Relaxed structures from a DFT study of interstitial Ge near the interface of HfO2/SiO2 on Si0.75Ge0.25(001) strained to Si

They can include metastable forms and reference structures, such as a clean host or a free molecule. Learned potentials proposed many of the starting structures, and made any amorphous part.

A periodic cell (Ge23H4Hf33O130Si100), relaxed in r2SCAN:
290
Lattice="10.8885 0 0 0 10.8885 0 1.0626 -0.3853 38.1647" pbc="T T T"
O 8.313 8.152 0.1
Si 9.482 9.289 0.225
Si 1.818 1.95 0.252
Si 4.045 9.395 0.286
Si 7.26 6.959 0.403
Si 1.956 7.07 0.384
Si 9.181 3.59 0.521
Si 7.517 1.844 0.557
Ge 4.303 4.113 0.618
Ge 2.9 0.166 1.527
Si 0.215 8.162 1.565
Ge 5.58 8.152 1.6
Si 8.52 0.065 1.664
Ge 0.166 2.779 1.72
Ge 8.344 5.402 1.783
Si 5.77 2.74 1.866
Si 2.952 5.572 1.901
Si 9.797 6.828 3.04
Si 1.554 9.603 2.958
Ge 6.998 9.613 2.974
Si 4.302 1.376 3.06
Ge 1.473 4.223 3.142
Si 9.824 1.333 3.154
Si 4.342 6.885 3.202
Si 6.993 4.145 3.261
Si 5.627 0.03 4.442
Ge 2.928 2.768 4.436
Ge 8.38 8.197 4.396
Si 2.925 8.295 4.419
Si 0.28 -0.005 4.485
Si 8.426 2.743 4.482
Si 0.155 5.548 4.546
Si 5.662 5.524 4.581
Si 7.013 1.389 5.775
Si 4.271 4.141 5.836
Si 1.583 6.905 5.787
Si 9.754 9.558 5.793
Si 1.591 1.391 5.864
Si 9.736 4.125 5.889
Si 7.044 6.871 5.896
Si 4.293 9.585 5.858
Ge 8.378 0.034 7.175
Si 2.97 0.081 7.233
Ge 5.636 2.741 7.17
Si 0.228 2.759 7.231
Ge 2.916 5.525 7.2
Si 8.398 5.504 7.246
Si 5.66 8.223 7.238
Ge 11.076 8.187 7.202
Si 4.31 1.411 8.628
Si 9.744 1.397 8.579
Si 1.563 4.143 8.595
Ge 6.991 4.144 8.596
Si 4.319 6.845 8.603
Si 9.735 6.837 8.64
Ge 1.569 9.597 8.591
Si 7.024 9.573 8.604
Si 2.967 2.831 9.944
Si 11.041 0.029 9.961
Si 5.701 0.061 9.972
Ge 8.359 2.726 9.993
Si 5.628 5.49 10
Si 11.104 5.48 9.987
Ge 2.961 8.203 10.001
Si 8.371 8.217 9.983
Si 1.566 1.427 11.166
Si 9.708 4.142 11.317
Si 6.993 6.858 11.323
Si 4.38 9.591 11.32
Si 7.005 1.369 11.44
Si 4.313 4.139 11.413
Si 1.564 6.832 11.371
Si 9.699 9.57 11.399
Ge 2.968 0.135 12.541
Ge 11.062 2.685 12.574
Ge 8.341 5.502 12.724
Si 2.974 5.556 12.746
Si 11.097 8.203 12.723
Si 8.336 0 12.839
Si 5.664 2.752 12.806
Ge 5.686 8.217 12.781
Ge 1.561 4.092 13.923
Si 1.653 9.619 13.902
Si 4.292 1.348 14.119
Si 9.775 1.343 14.094
Si 9.745 6.869 14.116
Si 6.992 4.127 14.187
Si 4.24 6.932 14.214
Ge 7.031 9.547 14.387
Si 0.546 0.191 15.326
Si 2.637 2.515 15.26
Si 8.715 2.992 15.344
Si 10.92 5.232 15.273
Si 3.258 8.781 15.38
Si 5.051 10.433 15.445
Si 5.839 5.773 15.471
Si 8.244 7.851 15.652
O 1.568 1.388 15.782
O 9.819 4.119 15.84
O 7.055 6.769 15.924
H 0.805 5.844 16.374
O 3.067 3.322 16.6
O 8.158 2.207 16.666
O 11.176 10.242 16.72
O 2.457 8.633 16.839
H 5.288 -0.026 16.854
O 5.107 5.402 16.882
O 8.892 8.094 17.145
Si 1.261 9.354 17.69
Si 2.581 3.388 18.139
O 6.446 3.531 18.079
Si 7.841 2.71 18.17
O 1.051 3.971 18.239
O 10.013 5.907 18.167
Si 5.297 4.649 18.288
Si 9.774 7.497 18.376
O 11.208 8.246 18.401
O 9.206 3.464 18.668
O 2.677 1.906 18.753
O 3.808 4.232 18.817
Si 10.484 4.486 18.812
O 1.958 10.26 18.833
O 7.449 1.47 19.105
O 5.941 5.582 19.447
Si 2.055 0.751 19.676
O 8.982 7.73 19.799
O 11.438 1.266 20.035
O 6.658 10.045 20.127
Si 7.521 0.521 20.395
O 10.717 4.733 20.382
O 9.116 0.234 20.596
O 2.917 0.551 21.021
Si 6.376 5.173 20.956
Si 10.379 1.016 21.204
O 7.817 4.509 21.224
Si 9.175 7.977 21.392
Hf 5.982 8.774 21.455
O 5.269 4.136 21.572
O 6.374 6.642 21.666
O 7.054 1.194 21.78
O 3.233 5.732 21.806
O 10.345 8.938 21.751
O 10.02 2.399 22.049
Hf 9.7 4.445 21.98
O 4.13 8.202 22.027
O 9.302 6.563 22.235
O 7.835 8.558 22.217
O 2.832 3.117 22.301
Si 3.872 4.338 22.325
O 1.528 7.668 22.301
O 11.042 0.263 22.48
Si 2.994 7.158 22.515
O 5.372 10.25 22.715
Hf 3.126 1.003 22.928
O 11.281 4.803 23.287
Hf 0.679 9.21 23.278
O 2.571 9.925 23.428
Hf 7.565 6.618 23.489
Hf 6.564 0.818 23.665
O 4.882 1.927 23.708
O 1.577 1.792 23.88
O 6.453 4.984 23.95
O 3.827 4.568 23.985
Hf 10.422 1.512 24.102
O 8.396 1.947 24.138
O 8.847 4.841 24.095
O 3.33 7.178 24.192
O 5.86 7.591 24.189
Hf 1.83 3.808 24.305
Hf 4.419 9.167 24.268
O 11.456 7.805 24.816
Hf 10.421 6.01 24.877
O 8.73 7.433 24.928
O 10.631 10.571 24.872
O 6.212 10.113 25.021
Hf 7.485 3.576 25.134
Hf 5.02 5.893 25.12
O 3.699 0.301 25.194
O 10.984 3.059 25.388
O 1.372 5.454 25.611
O 6.559 1.642 25.666
Hf 4.52 2.171 25.825
O 2.701 2.986 26.032
O 5.574 3.98 26.055
Hf 2.147 7.287 26.164
O 3.705 8.746 26.179
O 6.696 6.246 26.445
O 8.603 9.739 26.649
O 3.756 5.997 26.658
O 9.783 5.97 26.752
Hf 8.295 7.558 26.92
Hf 10.519 10.395 26.928
Hf 6.817 10.597 26.878
O 1.45 0.751 26.987
O 7.99 3.737 27.017
O 1.273 9.094 27.022
O 9.916 1.43 27.139
Hf 3.005 10.44 27.061
Hf 0.924 2.694 27.278
O 4.678 0.864 27.463
O 6.51 8.772 27.694
Hf 6.5 4.898 28.012
O 1.939 6.88 28.224
O 9.962 7.912 28.17
O 7.263 1.106 28.286
O 10.374 3.889 28.326
O 2.214 3.774 28.449
Hf 8.868 2.472 28.486
O 4.879 3.663 28.562
Hf 3.374 5.447 28.648
O 8.004 6.163 28.685
Hf 9.939 5.825 28.893
O 5.224 6.366 28.997
O 2.74 9.705 29.041
O 10.592 10.308 29.006
Hf 11.695 8.482 29.133
Hf 5.569 1.852 29.235
O 0.87 1.835 29.476
O 7.295 3.465 29.487
Hf 5.811 8.292 29.539
O 5.415 10.433 29.741
O 3.7 1.467 29.976
Hf 2.318 2.921 30.305
O 11.057 6.888 30.262
O 9.232 1.843 30.389
O 2.9 5.069 30.532
O 7.428 8.233 30.536
Hf 10.845 0.454 30.731
Hf 3.65 10.337 30.662
O 9.531 4.623 30.861
O 4.45 8.45 31.045
O 11.702 9.313 31.042
O 5.855 2.383 31.223
Hf 7.901 3.205 31.485
O 1.871 0.789 31.713
O 1.046 3.635 31.786
O 3.477 3.272 32.15
Si 10.569 4.456 32.079
Si 7.726 8.394 32.116
O 7.075 4.901 32.172
Hf 11.167 7.813 32.305
O 2.411 7.122 32.394
O 9.177 7.811 32.404
O 9.854 0.114 32.47
Si 4.798 2.418 32.452
O 7.463 9.924 32.545
Hf 2.515 5.101 32.613
O 7.773 1.7 32.74
O 4.217 0.921 32.774
O 11.238 5.753 32.759
O 3.094 9.712 32.823
O 6.498 7.556 32.886
Si 8.377 0.265 33.113
Si 2.672 0.361 33.079
O 4.757 5.877 33.113
Hf 4.059 7.884 33.094
O 9.755 3.541 33.181
Si 6.41 5.904 33.214
O 5.525 3.064 33.711
O 11.263 8.683 34.097
O 1.953 0.727 34.439
O 2.434 5.19 34.586
O 7.323 5.836 34.585
O 8.163 0.171 34.743
Si 10.032 3.429 34.831
O 3.463 7.572 34.977
O 11.545 2.854 35.148
O 3.506 2.559 35.262
Si 5.098 2.915 35.27
O 9.78 4.939 35.338
O 8.825 2.572 35.442
O 9.329 7.486 35.422
Si 2.008 1.958 35.511
Si 10.832 8.15 35.55
Si 8.615 6.051 35.556
Si 2.482 6.429 35.624
Si 7.784 1.364 35.77
O 6.211 1.847 35.809
O 5.302 4.395 35.846
O 11.885 6.99 35.954
O 10.858 9.228 36.795
O 2.005 1.357 37.01
Si 5.575 5.463 37.063
O 2.919 5.862 37.111
O 8.004 5.874 37.079
H 5.73 9.487 37.187
O 8.093 0.866 37.266
H 10.657 3.66 37.342
O 4.099 2.571 38.044
O 3.846 8.025 38.104

A periodic cell (Ge23H4Hf33O130Si100, charge +1, net moment 1 μB), relaxed in r2SCAN:
290
Lattice="10.8885 0 0 0 10.8885 0 1.0626 -0.3853 38.1647" pbc="T T T"
O 2.765 2.755 0.11
Si 2.183 6.742 0.065
O 2.639 8.32 0.067
O 8.047 8.322 0.121
Si 1.522 1.729 0.327
Si 4.04 3.764 0.258
Si 3.889 9.339 0.328
Si 9.319 9.327 0.267
Si 7.127 7.009 0.381
Si 7.395 1.776 0.512
Si 9.01 3.541 0.51
Ge 2.726 0.056 1.592
Ge 5.464 8.14 1.635
Si 8.392 0.076 1.698
Si 5.598 2.705 1.676
Si 3.099 5.412 1.683
Ge 8.197 5.4 1.749
Si 10.825 8.188 1.652
Ge 10.855 2.738 1.753
Si 4.178 1.358 2.992
Ge 1.45 4.211 2.981
Si 1.415 9.487 2.982
Ge 6.893 9.589 2.981
Si 9.607 6.799 3.085
Si 9.682 1.298 3.204
Si 6.818 4.084 3.161
Si 4.261 6.783 3.154
Si 5.507 0.02 4.416
Ge 2.811 2.74 4.394
Si 2.813 8.174 4.391
Si 8.259 2.716 4.458
Si 10.981 5.498 4.464
Ge 8.222 8.163 4.461
Si 0.161 10.819 4.492
Si 5.558 5.454 4.565
Si 1.482 1.351 5.83
Si 6.887 1.356 5.77
Si 4.155 4.092 5.816
Si 9.642 4.088 5.816
Si 1.469 6.836 5.777
Si 4.181 9.524 5.797
Si 9.637 9.515 5.807
Si 6.911 6.806 5.91
Si 2.871 0.031 7.194
Ge 8.261 0.002 7.179
Ge 5.522 2.704 7.174
Si 11.004 2.721 7.195
Ge 2.81 5.472 7.201
Si 8.323 5.461 7.221
Ge 10.975 8.137 7.2
Si 5.538 8.186 7.228
Si 4.207 1.355 8.611
Si 9.645 1.365 8.559
Si 1.454 4.091 8.58
Ge 6.909 4.104 8.571
Si 4.212 6.808 8.591
Si 9.64 6.791 8.635
Si 6.917 9.526 8.595
Ge 1.478 9.556 8.566
Si 10.951 -0.005 9.944
Si 2.869 2.784 9.931
Si 5.607 0.023 9.971
Ge 8.273 2.692 9.993
Si 11.016 5.441 9.987
Si 5.548 5.459 9.982
Ge 2.867 8.171 10
Si 8.279 8.178 9.978
Si 1.477 1.383 11.154
Si 9.624 4.106 11.315
Si 6.907 6.82 11.316
Si 4.294 9.55 11.317
Si 6.922 1.333 11.432
Si 4.231 4.101 11.388
Si 1.479 6.799 11.364
Si 9.615 9.537 11.383
Ge 2.881 0.098 12.544
Ge 10.989 2.65 12.579
Si 2.906 5.528 12.734
Ge 8.259 5.467 12.732
Si 11.02 8.18 12.716
Si 8.265 -0.03 12.835
Si 5.589 2.727 12.798
Ge 5.614 8.186 12.786
Ge 1.497 4.065 13.908
Si 1.575 9.588 13.91
Si 4.22 1.318 14.1
Si 9.708 1.307 14.093
Si 9.675 6.842 14.102
Si 6.916 4.091 14.196
Si 4.17 6.901 14.213
Ge 6.97 9.517 14.384
Si 0.488 0.174 15.346
Si 2.584 2.502 15.26
Si 8.657 2.96 15.349
Si 10.861 5.211 15.259
Si 3.197 8.759 15.381
Si 4.99 10.413 15.434
Si 5.779 5.753 15.483
Si 8.199 7.825 15.661
O 1.505 1.384 15.77
O 9.758 4.1 15.812
O 7.005 6.746 15.907
H 0.751 5.826 16.352
O 3.047 3.311 16.583
O 8.141 2.177 16.682
O 11.144 10.242 16.747
H 5.226 -0.041 16.84
O 2.421 8.633 16.846
O 5.058 5.415 16.9
O 8.861 8.061 17.143
Si 1.236 9.354 17.717
O 6.467 3.572 18.042
Si 2.583 3.37 18.136
Si 7.839 2.72 18.181
O 1.055 3.961 18.229
O 10.007 5.893 18.161
Si 5.295 4.656 18.302
Si 9.755 7.479 18.382
O 11.184 8.235 18.402
O 2.687 1.879 18.723
O 9.22 3.452 18.659
O 3.814 4.203 18.818
Si 10.494 4.478 18.815
O 1.942 10.251 18.858
O 7.413 1.512 19.135
O 5.942 5.588 19.456
Si 2.074 0.751 19.69
O 8.977 7.722 19.806
O 0.584 1.295 20.054
O 6.687 10.065 20.137
Si 7.544 0.543 20.409
O 10.742 4.736 20.377
O 9.146 0.27 20.56
O 2.95 0.567 21.028
Si 6.416 5.197 20.961
Si 10.398 1.039 21.208
O 7.862 4.536 21.211
Si 9.216 7.994 21.392
Hf 6.028 8.801 21.478
O 5.321 4.155 21.587
O 6.424 6.668 21.666
O 10.403 8.948 21.712
O 7.111 1.204 21.807
O 3.286 5.756 21.811
Hf 9.737 4.464 21.99
O 4.176 8.23 22.029
O 10.045 2.421 22.054
O 9.351 6.584 22.243
O 7.888 8.584 22.23
O 2.89 3.138 22.314
Si 3.924 4.364 22.339
O 1.578 7.692 22.3
O 11.039 0.274 22.487
Si 3.043 7.183 22.518
O 5.405 10.289 22.73
Hf 3.19 1.028 22.938
O 11.327 4.815 23.289
Hf 0.72 9.232 23.267
O 2.608 9.954 23.438
Hf 7.616 6.644 23.495
Hf 6.612 0.847 23.692
O 4.942 1.966 23.736
O 1.621 1.805 23.869
O 3.875 4.601 23.996
O 6.506 5.008 23.957
Hf 10.467 1.534 24.11
O 8.896 4.867 24.104
O 8.443 1.983 24.159
O 3.38 7.208 24.193
O 5.911 7.621 24.188
Hf 1.88 3.823 24.309
Hf 4.465 9.194 24.276
O 11.503 7.83 24.807
Hf 10.476 6.033 24.875
O 8.784 7.463 24.931
O 10.677 10.598 24.886
O 6.26 10.144 25.039
Hf 5.075 5.922 25.121
O 3.755 0.335 25.196
Hf 7.543 3.608 25.156
O 11.04 3.076 25.4
O 1.424 5.479 25.609
O 6.62 1.669 25.698
Hf 4.582 2.203 25.865
O 2.755 3.01 26.036
O 5.63 4.013 26.073
Hf 2.191 7.318 26.157
O 3.753 8.771 26.179
O 6.759 6.263 26.449
O 3.803 6.029 26.65
O 8.651 9.778 26.671
O 9.842 6 26.754
Hf 6.863 -0.239 26.898
Hf 8.355 7.589 26.917
Hf 10.569 10.424 26.938
O 1.499 0.78 26.988
O 8.048 3.751 27.048
O 1.32 9.119 27.018
Hf 3.06 10.476 27.041
O 9.976 1.46 27.178
Hf 0.985 2.72 27.291
O 4.736 0.89 27.493
O 6.556 8.796 27.666
Hf 6.565 4.914 28.02
O 1.982 6.898 28.223
O 10.022 7.944 28.174
O 7.326 1.142 28.324
O 10.443 3.921 28.349
Hf 8.936 2.5 28.523
O 2.297 3.785 28.458
O 4.961 3.666 28.583
Hf 3.431 5.471 28.621
O 8.069 6.175 28.688
Hf 10.004 5.862 28.896
O 5.287 6.381 28.978
O 2.791 9.74 29.007
O 10.666 10.336 29.026
Hf 0.874 8.515 29.134
Hf 5.669 1.898 29.335
O 0.972 1.864 29.489
O 7.347 3.462 29.548
Hf 5.889 8.303 29.497
O 5.5 10.473 29.758
O 3.803 1.51 30.032
Hf 2.412 2.954 30.332
O 11.106 6.942 30.284
O 9.323 1.871 30.426
O 2.977 5.099 30.51
O 7.512 8.208 30.489
Hf 3.699 10.375 30.609
Hf 10.951 0.489 30.735
O 9.577 4.66 30.881
O 4.478 8.453 30.934
O 0.941 9.363 31.052
O 5.903 2.515 31.393
Hf 7.978 3.225 31.539
O 2.004 0.875 31.732
O 1.101 3.693 31.772
Si 10.617 4.492 32.093
Si 7.8 8.428 32.061
O 3.546 3.384 32.221
O 7.153 4.917 32.23
O 2.474 7.204 32.323
Hf 11.244 7.861 32.307
O 9.255 7.901 32.424
O 7.514 9.973 32.414
O 9.949 0.098 32.453
Hf 2.541 5.185 32.55
Si 4.882 2.616 32.669
O 3.313 9.844 32.738
O 7.856 1.703 32.798
O 11.275 5.802 32.764
O 6.573 7.601 32.843
Hf 4.177 7.95 32.948
O 4.32 1.133 33.047
Si 8.462 0.242 33.068
Si 2.823 0.462 33.099
O 4.823 5.95 33.091
O 9.81 3.558 33.192
Si 6.471 5.954 33.225
O 5.467 3.329 34.022
O 11.432 8.561 34.186
O 1.998 0.708 34.435
O 2.487 5.305 34.509
O 7.333 5.903 34.615
O 8.3 0.008 34.689
Si 10.023 3.357 34.846
O 3.554 7.789 34.831
O 11.555 2.821 35.18
O 8.83 2.435 35.395
O 9.71 4.825 35.431
O 3.51 2.504 35.493
Si 5.142 2.742 35.524
Si 2.795 6.529 35.494
O 9.526 7.341 35.505
O 6.21 1.498 35.599
Si 1.991 1.889 35.556
Si 8.608 6.011 35.621
Si 10.98 8.073 35.638
Si 7.821 1.184 35.687
O 1.31 7.031 36.157
O 3.679 5.914 36.705
O 5.502 3.652 36.836
O 10.887 9.16 36.872
O 1.846 1.205 37.021
O 7.915 5.945 37.091
O 8.081 0.742 37.216
H 5.545 9.439 37.218
H 10.543 3.503 37.325
Ge 11.809 6.026 38.122

A periodic cell (Ge23H4Hf33O130Si100, charge +2), relaxed in r2SCAN:
290
Lattice="10.8885 0 0 0 10.8885 0 1.0626 -0.3853 38.1647" pbc="T T T"
O 2.821 2.776 0.089
O 8.406 8.019 0.095
Si 4.051 3.843 0.215
Si 9.435 9.301 0.217
Si 1.584 1.74 0.318
Si 4.135 9.429 0.268
Si 7.181 6.962 0.41
Si 2.148 7.102 0.367
Si 7.45 1.741 0.496
Si 9.083 3.492 0.526
Ge 2.83 0.051 1.521
Si 0.231 8.124 1.507
Si 5.652 2.746 1.62
Ge 5.611 8.201 1.645
Si 8.475 0.026 1.676
Ge 8.257 5.349 1.747
Si 3.111 5.473 1.678
Ge 0.061 2.733 1.767
Si 4.282 1.354 2.952
Ge 1.544 4.194 3.007
Si 9.782 6.75 2.984
Si 1.572 9.509 2.978
Ge 7.021 9.589 3.029
Si 4.373 6.8 3.125
Si 9.77 1.268 3.181
Si 6.9 4.039 3.159
Si 5.604 0.033 4.398
Ge 2.928 2.72 4.367
Si 8.349 2.679 4.444
Si 0.201 5.488 4.449
Ge 8.404 8.133 4.383
Si 2.93 8.17 4.387
Si 5.66 5.444 4.532
Si 0.253 10.807 4.469
Si 1.588 1.338 5.803
Si 6.974 1.35 5.775
Si 4.253 4.088 5.798
Si 9.731 4.072 5.79
Si 1.566 6.836 5.767
Si 7.043 6.798 5.849
Si 4.288 9.533 5.79
Si 9.748 9.495 5.795
Si 2.964 0.025 7.179
Ge 8.357 -0.017 7.151
Si 0.206 2.706 7.163
Ge 5.611 2.704 7.16
Si 8.414 5.446 7.191
Ge 2.903 5.463 7.174
Ge 11.076 8.128 7.19
Si 5.659 8.174 7.18
Si 9.736 1.352 8.539
Si 4.293 1.354 8.597
Si 1.542 4.079 8.553
Ge 6.998 4.101 8.559
Si 4.315 6.801 8.557
Si 9.726 6.778 8.612
Si 7.011 9.514 8.575
Ge 1.572 9.551 8.558
Si 5.692 0.011 9.941
Si 11.036 -0.016 9.923
Si 2.949 2.775 9.911
Ge 8.359 2.681 9.963
Si 11.096 5.424 9.958
Si 5.632 5.452 9.958
Ge 2.965 8.159 9.968
Si 8.363 8.164 9.955
Si 1.553 1.379 11.142
Si 9.701 4.097 11.297
Si 1.563 6.786 11.333
Si 6.985 6.812 11.301
Si 4.375 9.546 11.298
Si 7.001 1.323 11.407
Si 4.309 4.095 11.368
Si 9.695 9.525 11.364
Ge 2.96 0.09 12.518
Ge 11.055 2.641 12.555
Si 2.977 5.517 12.711
Ge 8.333 5.459 12.707
Si 11.097 8.161 12.688
Si 8.335 -0.043 12.809
Si 5.662 2.713 12.771
Ge 5.682 8.176 12.76
Ge 1.561 4.056 13.888
Si 1.645 9.578 13.881
Si 4.288 1.314 14.087
Si 9.767 1.301 14.073
Si 9.745 6.834 14.087
Si 6.982 4.085 14.171
Si 4.234 6.896 14.192
Ge 7.032 9.508 14.361
Si 2.639 2.489 15.237
Si 10.922 5.197 15.243
Si 0.544 0.158 15.308
Si 8.712 2.951 15.33
Si 3.254 8.752 15.364
Si 5.052 10.401 15.414
Si 5.835 5.743 15.456
Si 8.253 7.818 15.636
O 1.569 1.358 15.74
O 9.82 4.084 15.8
O 7.065 6.731 15.882
H 0.809 5.807 16.341
O 3.064 3.302 16.572
O 8.177 2.175 16.662
O 11.184 10.223 16.707
H 5.296 -0.053 16.819
O 2.467 8.627 16.827
O 5.103 5.406 16.87
O 8.896 8.064 17.127
Si 1.269 9.343 17.686
O 6.48 3.553 18.027
Si 2.593 3.37 18.12
O 10.027 5.893 18.148
Si 7.857 2.709 18.158
O 1.068 3.962 18.229
Si 5.311 4.643 18.274
Si 9.783 7.48 18.366
O 11.215 8.231 18.386
O 2.686 1.884 18.724
O 9.226 3.453 18.653
O 3.828 4.204 18.794
Si 10.502 4.476 18.802
O 1.956 10.25 18.836
O 7.436 1.499 19.116
O 5.945 5.568 19.444
Si 2.062 0.748 19.669
O 9 7.718 19.794
O 0.562 1.277 20.031
O 6.665 10.066 20.131
Si 7.528 0.543 20.4
O 10.727 4.732 20.373
O 9.124 0.255 20.588
O 2.922 0.568 21.022
Si 6.378 5.181 20.958
Si 10.389 1.031 21.196
O 7.825 4.534 21.24
Si 9.192 7.984 21.385
Hf 5.994 8.793 21.453
O 5.28 4.146 21.591
O 6.366 6.652 21.668
O 10.354 8.956 21.744
O 7.072 1.211 21.793
O 3.25 5.752 21.824
O 10.026 2.413 22.048
Hf 9.712 4.462 21.974
O 4.146 8.228 22.067
O 9.324 6.577 22.248
O 7.844 8.559 22.207
O 2.838 3.141 22.318
Si 3.884 4.357 22.345
O 1.543 7.693 22.307
O 11.053 0.284 22.479
Si 3.005 7.177 22.53
O 5.396 10.268 22.723
Hf 3.132 1.032 22.926
O 11.283 4.815 23.299
Hf 0.689 9.235 23.27
O 2.581 9.957 23.445
Hf 7.568 6.625 23.479
Hf 6.57 0.848 23.672
O 4.89 1.95 23.725
O 1.585 1.816 23.894
O 3.837 4.584 24.009
O 6.458 4.998 23.988
Hf 10.428 1.545 24.089
O 8.85 4.859 24.109
O 8.401 1.982 24.159
O 3.332 7.193 24.21
O 5.87 7.601 24.206
Hf 1.837 3.83 24.319
Hf 4.435 9.182 24.266
O 11.451 7.833 24.814
Hf 10.421 6.035 24.872
O 8.715 7.449 24.936
O 10.629 10.61 24.88
O 6.21 10.144 25.04
Hf 5.026 5.918 25.141
O 3.705 0.341 25.216
Hf 7.501 3.603 25.165
O 10.986 3.075 25.407
O 1.365 5.481 25.621
O 6.568 1.67 25.694
Hf 4.528 2.206 25.849
O 2.703 3.019 26.061
O 5.58 4.011 26.109
Hf 2.141 7.321 26.154
O 3.702 8.773 26.178
O 6.683 6.282 26.491
O 3.746 6.023 26.674
O 8.602 9.769 26.668
O 9.775 5.997 26.757
Hf 6.825 -0.235 26.886
Hf 8.29 7.586 26.919
Hf 10.519 10.431 26.921
O 1.446 0.784 27.015
O 1.269 9.126 27.021
Hf 3.018 10.484 27.037
O 7.984 3.758 27.067
O 9.915 1.458 27.187
Hf 0.927 2.725 27.289
O 4.67 0.919 27.509
O 6.493 8.829 27.708
Hf 6.493 4.921 28.041
O 1.911 6.897 28.226
O 9.966 7.939 28.176
O 7.249 1.135 28.342
O 10.376 3.915 28.363
Hf 8.862 2.498 28.517
O 2.219 3.802 28.487
O 4.878 3.697 28.643
Hf 3.365 5.482 28.639
O 8.016 6.163 28.709
Hf 9.946 5.86 28.88
O 5.204 6.41 29.012
O 2.763 9.71 29.012
O 10.608 10.334 29.025
Hf 0.823 8.52 29.112
Hf 5.578 1.887 29.334
O 0.906 1.872 29.519
Hf 5.771 8.34 29.521
O 7.277 3.461 29.556
O 5.386 10.48 29.811
O 3.712 1.51 30.058
Hf 2.339 2.969 30.346
O 11.04 6.953 30.29
O 9.253 1.875 30.43
O 7.382 8.212 30.524
O 2.868 5.146 30.552
Hf 10.874 0.493 30.722
Hf 3.579 10.374 30.65
O 9.521 4.652 30.922
O 0.925 9.362 31.038
O 4.402 8.471 31.051
O 5.842 2.484 31.396
Hf 7.909 3.236 31.524
O 1.932 0.859 31.757
O 1.052 3.687 31.832
Si 10.568 4.497 32.128
Si 7.695 8.42 32.089
O 3.501 3.399 32.228
O 7.04 4.924 32.214
Hf 11.144 7.858 32.239
O 9.868 0.071 32.432
O 2.386 7.225 32.434
O 9.157 7.875 32.402
O 7.428 9.962 32.475
Hf 2.505 5.192 32.579
Si 4.824 2.602 32.662
O 7.812 1.722 32.805
O 11.23 5.815 32.787
O 6.482 7.589 32.903
O 3.206 9.845 32.858
Hf 4.071 7.981 33.037
Si 8.396 0.251 33.065
Si 2.733 0.482 33.137
O 4.24 1.136 33.073
O 4.698 5.955 33.126
Si 6.352 5.935 33.223
O 9.759 3.601 33.257
O 5.43 3.324 34.004
O 11.249 8.662 34.112
O 1.897 0.782 34.456
O 2.401 5.252 34.608
O 7.176 5.823 34.641
O 8.267 0.061 34.698
Si 9.97 3.428 34.895
O 3.427 7.703 35.005
O 11.504 2.905 35.254
O 9.241 7.453 35.421
O 8.778 2.509 35.454
O 3.469 2.551 35.495
Si 5.101 2.791 35.517
O 9.646 4.917 35.481
Si 2.501 6.528 35.539
Si 10.682 8.202 35.51
Si 1.945 1.95 35.58
Si 8.45 6.04 35.61
Si 7.794 1.228 35.704
O 6.183 1.564 35.675
O 11.805 7.016 36.017
O 5.423 3.79 36.78
O 10.75 9.243 36.778
O 1.848 1.245 37.04
O 2.732 5.923 37.111
O 7.83 5.982 37.112
O 8.104 0.725 37.206
H 5.854 9.614 37.231
H 10.617 3.488 37.342
Ge 11.561 5.935 37.686
O 4.117 7.898 37.915
